{"compound": "Si dangling bond with two Si and one O back bonds near the Si(001)/SiO2 interface", "system": "1.2 Å into the Si from interface 1, total charge 0, reaction: Si-H + HCl → Si-Cl + H2", "method": "RPBE + transition-state theory with a kT/h prefactor", "remark": "one path at one site in one model; not checked against measurements", "log10 of the backward rate constant in s⁻¹, including ZPE correction, at 125 °C": -17.1, "log10 of the backward rate constant in s⁻¹, including ZPE correction, at 400 °C": -4.6}
{"compound": "surface reaction Si3H8_ad → SiH3SiHSiH3_ad + H_ad on Si-terminated MoSi2(112) (tetragonal phase) in the presence of 5.6 coadsorbed I per nm²", "system": "1.24 nm² cell", "method": "optB88-vdW//rev-vdW-DF2", "remark": "the same calculation in rev-vdW-DF2 missed its lab check on clean surfaces' barriers; the surface itself rearranges; the layer rearranges into a higher form than its reference, and a lower one may exist; the barrier may be far too high, as the path may not begin at the reactant's lowest pose; the search may have missed a lower arrangement of the layer", "reverse activation barrier from the separately adsorbed products [eV]": 1.22}
{"compound": "excess nitrogen atom in a-Ru80P20", "system": "in one cell, at the most stable site, with nearby atoms Ru 1.94, Ru 1.97, Ru 2.00, Ru 2.02 Å away", "method": "r2SCAN meta-GGA", "remark": "a learned potential made the glass", "vibration frequency of the softest of the three nitrogen modes in a static host [cm⁻¹]": 484, "N vibrational frequency (host atoms fixed, middle of three modes) [cm⁻¹]": 587, "ω_max of the three N vibrational modes in the frozen-host approximation [cm⁻¹]": 607}
{"compound": "Y single atom + V_Se(top) + V_Se(bottom), nearest pair, in free-standing 1T-HfSe2 monolayer", "system": "where it lands, in a periodic sheet of 46 atoms", "method": "HSE06+rVV10 on r2SCAN+rVV10 geometries", "remark": "the spin state depends on the k-mesh", "highest occupied level relative to vacuum on the atom side [eV]": -4.35, "E_LUMO − E_vac (atom side) [eV]": -4.04}
{"compound": "MgO(111), fluorinated (13.1 μ-F per nm²), with 1.1 HF adsorbed per nm²", "system": "0.92 nm² cell", "method": "HSE06//r2SCAN+rVV10", "valence band maximum of the slab's upper half relative to vacuum [eV]": -9.77, "E_LUMO − E_vac for the upper half of the slab [eV]": -2.60}
{"compound": "In-Zn-O in the amorphous phase (In:Zn at. ratio 1:3)", "system": "O atom (bonded to 1 In and 3 Zn; 3.30 Å from the defect) at interstitial H (charge -1; as a hydroxyl; nearest metals In at 2.6 Å, Zn at 2.7 Å, In at 2.7 Å, Zn at 2.9 Å and Zn at 2.9 Å)", "method": "LAK on r2SCAN geometries", "remark": "such values missed their lab check; a learned potential made the glass; it may ionize in a larger cell; metals trap two of the electrons, and in HSE06 such forms are almost never as stable as charge +1; includes a lasting rearrangement of the glass", "¹⁷O quadrupole coupling C_Q (eQV_zz/h) [MHz]": 3.28}
{"compound": "monoclinic boron carbide (B4C)", "space_group": "Cm", "system": "bismuth on the carbon site (Bi_C), on the 2a site with 6 B neighbours at a mean 1.74 Å", "method": "r2SCAN meta-GGA", "nearest-neighbour distance d_NN of Bi (neighbour: B), charge +1 [Å]": 1.96, "off-center displacement of Bi (charge state +1) [Å]": 0.39, "nearest-neighbour distance d_NN of Bi (neighbour: B), charge -1 [Å]": 2.02, "off-center displacement of Bi (charge state -1) [Å]": 0.45}
{"compound": "In-Ga-Zn oxide (amorphous, 1:3:2 metal atomic ratio)", "system": "O atom (bonded to 1 Ga and 2 Zn; 3.27 Å from the defect) at an O vacancy with one H 2.1 Å away (charge -1; as H on metal; the missing O was bonded to 1 In, 1 Ga and 1 Zn; the metals nearest to the vacant site are Zn at 1.5 Å, Ga at 1.6 Å, In at 2.4 Å, Ga at 3.1 Å and Zn at 3.3 Å)", "method": "r2SCAN meta-GGA", "remark": "such values missed their lab check; a learned potential made the glass; the structure isn't a minimum in HSE06; metals trap two of the electrons, and in HSE06 such forms are almost never as stable as charge +1; the sign means little, as η is near 1", "¹⁷O quadrupole coupling C_Q (eQV_zz/h) [MHz]": -3.52, "quadrupolar asymmetry": 1}